{"compound": "HF₂⁻-induced splitting of Sc(OH)₂(H₂O)-NHSc(OH)₂(H₂O) (ScN model cluster) at its Sc–N bond under aqueous conditions", "system": "3 further explicit waters, etchant at 1 mol/L, a path on which the metal first binds the new group", "method": "ωB97M-V/SMD//B3LYP-D4", "remark": "this method missed its lab check; includes the metal's uptake of water; the metal may hold too few waters; forms with a further bridge, which can be much lower, were left out", "free energy of the second transition state with respect to the isolated reactants, Sc–F bond making and Sc–O bond breaking, 25 °C [kJ mol⁻¹]": -81.6, "ΔG(isolated reactants → TS3) at 25 °C with Sc-N bond breaking and H transfer in TS3 [kJ mol⁻¹]": -88.3}
{"compound": "centrosymmetric orthorhombic (Pbcn) HfO₂ with Y dopants on 6.25% and Ta dopants on 6.25% of the metal sites", "system": "clamped to the polar phase's (001) plane at 0% biaxial strain, in its own lowest orientation, one quasi-random Hf28Y2Ta2O64 cell", "method": "HSE06 on r2SCAN+rVV10 geometries", "remark": "not checked against measurements", "highest occupied electronic level measured from that of the polar Pca2_1 film, with energies lined up at the anions [eV]": -0.33, "conduction band minimum relative to that of the polar Pca21 film (aligned at the anions) [eV]": 0.10}
{"compound": "beta-Si₃N₄", "system": "H–Mg defect pair (Hᵢ–Mg(Si)), net spin 1 μB at charge 0 and 0 μB at charge -1, in a metastable form at charge 0", "method": "r²SCAN", "remark": "depends on the cell's size; such values missed their lab check", "free-to-bound emission linewidth at 0 K (electron capture in charge state 0) [eV]": 0.42}
{"compound": "monoclinic HfO₂(1̄11) hydroxylated to 2.3 bridged and 2.3 terminal OH groups/nm²", "system": "C atom (in C2H6Al; bonded to 3 H and Al, and to Hf of the surface) of the adsorbed product of the step O-H* + AlMe3 → O-AlMe2* + CH4, coverage 0.76 per nm²", "method": "HSE06 ΔSCF on r2SCAN+rVV10 geometries", "remark": "its lab check passed, but had no case like this; the product may have lower forms", "EB(C 1s) (adsorbate-free surface E_vac = 0, calibrated to one experimental line) [eV]": 288.72}
{"compound": "adsorbate-free monoclinic ZrO₂(001) surface", "system": "ordered monolayer of the sulfonic acid C6H6O3S (R-SO3H → RSO3* + H*, R = phenyl, H* on a surface anion), 2.48 molecules per nm², 2 per cell", "method": "optB88-vdW on rev-vdW-DF2 geometries", "remark": "not checked against measurements; the surface may rebuild to a lower form; includes a rearrangement of the surface", "SAM formation energy per molecule vs the unfunctionalized surface and gas-phase precursor (negative if exothermic) [eV]": -3.22}
{"compound": "4H-SiC", "system": "Mg–Mg defect pair (MgSi–MgSi), on the quasi-cubic site of Si and the quasi-cubic site of Si, net spin 2 μB at charge -2 and 1 μB at charge -3", "method": "r²SCAN", "remark": "the spin is unsure; the pair isn't bound at some charges; this method missed its lab check", "charge-state transition level (2−/3−) referenced to the VBM [eV]": 1.21, "charge-state transition level (2−/3−) under the CBM [eV]": 1.40}
{"compound": "isolated Co adatom on Ru(0001) with 25% Zn in the top layer", "method": "GGA-PBEsol", "remark": "not checked against measurements; the added element's arrangement is assumed", "activation energy for adatom hopping along the easiest direction [eV]": 0.940}
{"compound": "gaseous GeClI3", "method": "ωB97X-D3(BJ)", "μ [D]": 0.88}
{"compound": "Ir(hfac)(CO)2 adsorbed on Ir(211) precovered with 2.2 B per nm²", "system": "1.82 nm² cell, hfac: hexafluoroacetylacetonate", "method": "r2SCAN+rVV10//rev-vdW-DF2", "remark": "the same calculation in rev-vdW-DF2 missed its lab check on clean surfaces; an adsorbed state may be short-lived; it binds differently on the clean surface", "coverage-induced change in adsorption energy from the clean surface (positive if weaker) [eV]": 1.11}
{"compound": "cubic In₂O₃", "system": "substitutional Co impurity at the In site (CoIn), on the In site with 6 O neighbours at a mean 2.18 Å, net spin 4 μB at charge 0 and 3 μB at charge -1", "method": "r²SCAN", "remark": "the spin is unsure; a lower electronic state was found; one charge would lose its carrier to a band; such values missed their lab check", "relaxation energy in charge state 0, from the equilibrium geometry of charge state -1 [eV]": 0.68, "dimensionless Huang–Rhys coupling constant S for the defect relaxing in charge state 0 from its charge -1 geometry": 12, "ħω_eff, charge state q = 0, along the 0/-1 configuration coordinate [meV]": 50, "ħω_eff, charge state q = -1, along the 0/-1 configuration coordinate [meV]": 47}
{"compound": "protonolysis reaction WO₂Cl₂(g) + CH₃CH₂OH(g) → WO₂(CH₃CH₂O)Cl(g) + HCl(g)", "method": "transition-state theory with Eckart tunneling on ωB97M-V//ωB97X-D3(BJ)", "remark": "this method missed its lab check on rates", "base-10 logarithm of the high-pressure-limit probability of reaction per collision at 100 °C": -7.6, "base-10 logarithm of the high-pressure-limit probability of reaction per collision at 200 °C": -7.3, "base-10 logarithm of the high-pressure-limit probability of reaction per collision at 300 °C": -7.0, "base-10 logarithm of the high-pressure-limit probability of reaction per collision at 400 °C": -6.8}
{"compound": "perovskite BaZrO3 with 1 Mg for Zr and 2 Ta for Zr in 8 formula units", "system": "lowest arrangement found, stress-free, space group P4/mmm", "method": "DD-PBE0 on r2SCAN+rVV10 geometries", "remark": "not checked against measurements; its symmetry isn't settled", "computed VBM–CBM gap [eV]": 4.8}
{"compound": "gaseous InH2(NMe3)", "system": "name: dihydrido(trimethylamine)indium", "method": "binary-encounter-Bethe (BEB) theory on G0W0 levels//ωB97X-D3(BJ)", "remark": "not checked against measurements", "electron-impact ionization rate constant (Maxwellian EEDF, Te = 2 eV) [m³/s]": 1.3e-15, "electron-impact ionization rate constant (Maxwellian EEDF, Te = 3 eV) [m³/s]": 6.5e-15, "electron-impact ionization rate constant (Maxwellian EEDF, Te = 5 eV) [m³/s]": 3.1e-14, "electron-impact ionization rate constant (Maxwellian EEDF, Te = 10 eV) [m³/s]": 1.3e-13}
{"compound": "Pr-doped monoclinic Hf₀.₅Zr₀.₅O₂ (P21/c) with Pr on 18.8% of cation sites and charge-compensating vacancies on 4.69% of O sites", "system": "stress-free, one quasi-random Hf13Zr13Pr6O61 cell", "method": "r2SCAN+rVV10", "remark": "not checked against measurements", "ε∞ (mean)": 4.57}
{"compound": "Ni grown on Ni(111) by thermal ALD with NiCp(NO) as the precursor and (CH₃)₂NNH₂ as the co-reactant", "system": "doses: 10 Pa for 2 s then 100 Pa for 10 s, with 5 s purges", "method": "a mean-field microkinetic model on RPBE//rev-vdW-DF2 (worse than guessing on published processes)", "remark": "this model missed its lab check; the model has no sink for the precursor's carbon, so any that stays limits growth; no growth of Ni, with solid C favoured; that may be false, as this functional puts deposition too far uphill; the precursor alone deposits more if its residues can form a compound; not yet steady", "net Ni deposition per ALD cycle at 400 °C [atoms/nm²]": 0.016}
{"compound": "AlCl₂I on the θ-CuAl₂(101) surface terminated by Al and Cu", "method": "optB88-vdW//rev-vdW-DF2", "remark": "the same calculation in rev-vdW-DF2 missed its lab check", "Ead (negative = bound) [eV]": -1.73, "formation energy referenced to solid Al and gas-phase HCl, HI and H₂ [eV]": -4.89}
{"compound": "ring-opening step cyclo[CCHCHCHCHCH]* -> CHCHCHCHCCH* on the W(110) surface", "method": "RPBE//rev-vdW-DF2", "Ea from the adsorbed reactant [eV]": 0.73}
{"compound": "gaseous Zr(NHtBu)(OMe)3", "system": "name: (tert-butylamido)trimethoxozirconium", "method": "G0W0@ωB97X-D3(BJ)//ωB97X-D3(BJ)", "remark": "not checked against measurements", "binding energy of the occupied level numbered 13 from the HOMO, degenerate sets counted once [eV]": 15.2, "binding energy of the occupied level numbered 14 from the HOMO, degenerate sets counted once [eV]": 15.4, "binding energy of the occupied level numbered 15 from the HOMO, degenerate sets counted once [eV]": 15.8, "binding energy of the occupied level numbered 16 from the HOMO, degenerate sets counted once [eV]": 18.0, "binding energy of the occupied level numbered 17 from the HOMO, degenerate sets counted once [eV]": 21.6, "binding energy of the occupied level numbered 18 from the HOMO, degenerate sets counted once [eV]": 22.2}
{"compound": "Ge", "system": "Ga-vacancy complex (VGe–GaGe), at the measured lattice, charge -2, spin 1/2, about Cs symmetry, nucleus: Ge with 4 Ge at 2.45 to 2.52 Å, 2.52 Å from the atom with the most spin, mean of 2 alike", "method": "DD-PBE0 on HSE06 geometries", "remark": "probably depends on the cell's size; sensitive to the k-mesh", "atomic spin population (Voronoi partitioning) [electrons]": 0.054}
{"compound": "AlN", "system": "Y–O defect pair (YAl–ON), charge -1", "method": "r²SCAN", "remark": "such values missed their lab check, which had only other elements", "initial-state Al 2p core-level binding-energy shift relative to the perfect crystal, averaged over 2 atoms 2.2 Å from the defect center [eV]": -0.20, "Al 2p initial-state CLS (binding-energy scale, perfect-crystal reference) of one atom at a distance of 2.5 Å from the defect centre [eV]": -1.18, "Al 2p initial-state CLS (binding-energy scale, perfect-crystal reference) of one atom at a distance of 2.6 Å from the defect centre [eV]": -0.48, "initial-state Al 2p core-level binding-energy shift relative to the perfect crystal, averaged over 2 atoms 3.7 Å from the defect center [eV]": -0.48, "Al 2p initial-state CLS (binding-energy scale, perfect-crystal reference) of one atom at a distance of 4.1 Å from the defect centre [eV]": -0.63}
{"compound": "O vacancy defect near the polar-face SiO₂/4H-SiC interface, model no. 3", "system": "0.6 Å into the amorphous SiO2 from interface 2, the C face, (000-1), of 4H-SiC against SiO2, at a site bonded to 1 C + 1 Si", "method": "r²SCAN", "remark": "one site in one model; one charge is only metastable; not converged with the cell's size; the same calculation in HSE06 missed its lab check", "trap energy ET − EV for the +1/0 transition, with EV of 4H-SiC [eV]": -1.95}
{"compound": "Mg substituting for Al at the Σ5 (310)[001] symmetric tilt grain boundary in CsCl-type RhAl", "system": "one solute atom per 0.84 nm²", "method": "r²SCAN", "remark": "not checked against measurements", "lowest segregation energy, referenced to a substitutional site in bulk RhAl (negative values favour segregation) [eV]": -0.07}
{"compound": "pristine (001) facet of C54-type TiSi₂", "system": "C atom (bonded to 3 H and N; C-N 1.46 Å; one of 5 alike) of intact adsorbed SiH(NMe2)3, coverage 0.64 per nm²", "method": "PBEsol ΔSCF on r2SCAN+rVV10 geometries", "remark": "not checked against measurements; the thin slab distorts; the surface is metastable, as it has a lower form; the hole is probably overscreened in this small cell", "C 1s CLS (ref.: C bonded to 3 H and N in SiH(NMe2)3 gas, WF of adsorbate-free surface added) [eV]": -0.93}
{"compound": "the reaction SiFI3* → SiI3* + F* on Mo/Si-terminated tetragonal MoSi2(110)", "method": "rev-vdW-DF2", "remark": "not checked against measurements", "ΔrE for separately adsorbed species [eV]": 0.28}
{"compound": "OH-terminated α-cristobalite SiO₂(101) with 4.9 single Si-OH groups per nm²", "system": "band of the Si-O stretch of OH bonded to Si (the higher in wavenumber of 2 such; one mode per cell) at the reacting site after the step O-Hf(C5H5)2Cl* + H2O → O-Hf(C5H5)2(OH)* + HCl (earlier: HfCp2Cl2 binds at O-H and loses Cl as HCl), 1.6 nm² cell", "method": "r2SCAN+rVV10", "remark": "not checked against measurements; the product may have lower forms", "out-of-plane IR intensity per cell [km/mol]": 61}
{"compound": "clean Si(001)-2×1 (4-dimer supercell)", "system": "neutral Al atom on Si's site, 1.18 nm² cell", "method": "r2SCAN+rVV10", "remark": "this method missed its lab check; includes a rearrangement of the surface; may include the trapping of the dopant's carrier", "ΔE_seg (L9 → L2), <0 favourable [eV]": -0.70}
{"compound": "the gas-phase protolysis RuH2Cl2 + H2 → RuH3Cl + HCl", "method": "ωB97X-D3(BJ)", "length of the reacting Ru–Cl bond in the first reactant [Å]": 2.19, "Mayer bond order (MBO) of the reactive Ru–Cl bond in the first reactant": 1.07, "Hirshfeld charge of Ru in the first reactant [e]": 0.44, "reacting H–H bond distance in reactant 2 [Å]": 0.76, "order of the reacting hydrogen-hydrogen bond in the second reactant from Mayer analysis": 1.00}
{"compound": "TaSi₂", "space_group": "P6₂22", "system": "vacancy-mediated Y diffusion, on Ta's site, paired with a vacancy of Ta, rich limits set by the pure elements or spontaneous vacancies, ignoring other compounds", "method": "PBEsol on r2SCAN geometries", "remark": "the same calculation in r2SCAN missed its lab check; an upper bound; diffusion in real samples may be far faster", "activation energy of diffusion with equilibrium vacancies, Ta-rich [eV]": 8.84, "activation energy of diffusion with equilibrium vacancies, Si-rich [eV]": 7.10}
{"compound": "an O vacancy with added F near the interface of amorphous Hf0.5Zr0.5O2 on amorphous SiO2", "system": "0.3 Å into the amorphous Hf0.5Zr0.5O2 from interface 1", "method": "HSE", "remark": "one site in one model; includes a wider rearrangement of the stack; its depth differs with its charge; not checked against measurements", "binding energy of F relative to a free F atom (positive if bound), Fermi level at the CBM of amorphous Hf₀.₅Zr₀.₅O₂ [eV]": 6.65}
{"compound": "a-In–Ga–Zn–O with cation ratio In:Ga:Zn = 3:1:1", "system": "Zn atom (bonded to 5 O at 1.98 to 2.13 Å), defect-free, quenched sample 8", "method": "HSE06 on r2SCAN geometries", "remark": "such values missed their lab check; a learned potential made the glass", "⁶⁷Zn quadrupole coupling constant (C_Q) [MHz]": 6.8}
{"compound": "amorphous In-Ga-Zn oxide (In:Ga:Zn = 3:2:1)", "system": "O atom (of a hydroxyl; neighbours Ga at 1.91 Å (which has 4 O), In at 2.34 Å (6 O); H at 0.972 Å; 0.97 Å from the defect) at an O vacancy holding two H (charge +2; as one H on metal and a hydroxyl; the missing O was bonded to 2 In and 1 Ga; nearest metals In at 2.0 Å, In at 2.1 Å, Ga at 2.8 Å, Ga at 3.0 Å and Ga at 3.4 Å)", "method": "LAK ΔSCF on r2SCAN geometries", "remark": "a learned potential made the glass; without the cell's charged background, about 0.2 eV higher per unit of positive charge", "core-electron binding energy shift ΔCEBE of O 1s from the O mean in the defect-free film [eV]": 2.15}
{"compound": "reaction Ni(iPr-amd)2* → Ni(iPr-amd)* + iPr-amd* on Al/Ni-terminated NiAl(110) precovered with 8.5 H per nm²", "system": "1.64 nm² cell, iPr-amd: N,N'-diisopropylacetamidinate", "method": "rev-vdW-DF2", "remark": "this method missed its lab check on clean surfaces' barriers; the barrier may be far too high, as the path may not begin at the reactant's lowest pose; the surface itself rearranges; the clean surface was searched harder than the layer; DFT didn't follow the whole path; it binds differently on the clean surface", "transition-state destabilisation relative to the clean surface, both energies referenced to the gas (positive = less stable) [eV]": 0.87}